Simulation summary

According to r2SCAN+U, SrV<sub>4</sub>O<sub>10</sub> in P-1, No. 2 has a theoretical band gap of 1.21 eV. According to Boltzmann equation in the hybrid HSE06, pseudobrookite-type Sc<sub>2</sub>TiO<sub>5</sub> (temperature: 300) has a mean lattice thermal conductivity in HSE06 at 300 K of 9.37 W/(m K), a lattice thermal conductivity in its worst direction at 300 K by the Boltzmann equation in HSE06 of 8.67 W/(m K), a ratio of the best direction's lattice thermal conductivity to the worst's at 300 K by the Boltzmann equation in HSE06 of 1.12, a mean width of the phonons, as a share of their frequency, at 300 K by the Boltzmann equation in HSE06 of 2.57 % and a share of the lattice thermal conductivity that is tunnelling between modes at 300 K by the Boltzmann equation in HSE06 of 7.47 %. According to r2SCAN+rVV10, CsZnBi in P4/nmm has a net magnetic moment of 0.00 μB per atom. At the HSE level, CdAl<sub>4</sub>As<sub>4</sub>S in R3m, No. 160 shows a theoretical least direct gap of 2.38 eV.